Computed values

When the SrGa<sub>4</sub>O<sub>7</sub>(100)/monoclinic Ga<sub>2</sub>O<sub>3</sub>(100) interface is calculated with r²SCAN+rVV10 with HSE06 band edges, the ΔE<sub>v</sub> (SrGa<sub>4</sub>O<sub>7</sub> relative to Ga<sub>2</sub>O<sub>3</sub>) is 0.793 eV and the ΔE<sub>c</sub> (SrGa<sub>4</sub>O<sub>7</sub> relative to Ga<sub>2</sub>O<sub>3</sub>) is 1.00 eV.
When the NaHoS<sub>2</sub>(10-14)/PtP<sub>2</sub>(100) interface is calculated with r²SCAN+rVV10 with HSE06 band edges (remark: 4f levels left out), the ΔE<sub>v</sub> (NaHoS<sub>2</sub> relative to PtP<sub>2</sub>) is -1.83 eV and the ΔE<sub>c</sub> (NaHoS<sub>2</sub> relative to PtP<sub>2</sub>) is -0.482 eV.
When the WSe<sub>2</sub>(0001)/SrBi<sub>2</sub>Ta<sub>2</sub>O<sub>9</sub>(110) interface is calculated with r²SCAN+rVV10 with HSE06 band edges, the ΔE<sub>v</sub> (WSe<sub>2</sub> relative to SrBi<sub>2</sub>Ta<sub>2</sub>O<sub>9</sub>) is 2.08 eV and the ΔE<sub>c</sub> (WSe<sub>2</sub> relative to SrBi<sub>2</sub>Ta<sub>2</sub>O<sub>9</sub>) is -0.237 eV.
We ran r²SCAN+rVV10 with HSE06 band edges on the BaMg<sub>2</sub>Bi<sub>2</sub>(0001)/Na<sub>3</sub>P(0001) interface and found that its ΔE<sub>v</sub> (BaMg<sub>2</sub>Bi<sub>2</sub> relative to Na<sub>3</sub>P) is 1.15 eV and its ΔE<sub>c</sub> (BaMg<sub>2</sub>Bi<sub>2</sub> relative to Na<sub>3</sub>P) is 0.566 eV.
When the hexagonal GaN(11-20)/ZnGa<sub>2</sub>S<sub>4</sub>(100) interface is calculated with r²SCAN+rVV10 with HSE06 band edges, the ΔE<sub>v</sub> (GaN relative to ZnGa<sub>2</sub>S<sub>4</sub>) is 1.96 eV and the ΔE<sub>c</sub> (GaN relative to ZnGa<sub>2</sub>S<sub>4</sub>) is 1.59 eV.
We ran r²SCAN+rVV10 with HSE06 band edges on the LaOF(001)/ScPdSb(100) interface and found that its ΔE<sub>v</sub> (LaOF relative to ScPdSb) is -3.96 eV and its ΔE<sub>c</sub> (LaOF relative to ScPdSb) is 2.03 eV.
When Fm-3m PbSe(111) on R-3m Sb2Te3(0001) is calculated with r²SCAN+rVV10 with HSE06 band edges, the ΔE<sub>v</sub> (PbSe relative to Sb<sub>2</sub>Te<sub>3</sub>) is 0.571 eV and the ΔE<sub>c</sub> (PbSe relative to Sb<sub>2</sub>Te<sub>3</sub>) is 0.670 eV.
We ran r²SCAN+rVV10 with HSE06 band edges on the KMgH<sub>3</sub>(110)/BaSnO<sub>3</sub>(110) interface, lattice match 4 and found that its ΔE<sub>v</sub> (KMgH<sub>3</sub> relative to BaSnO<sub>3</sub>) is 0.631 eV and its ΔE<sub>c</sub> (KMgH<sub>3</sub> relative to BaSnO<sub>3</sub>) is 1.66 eV.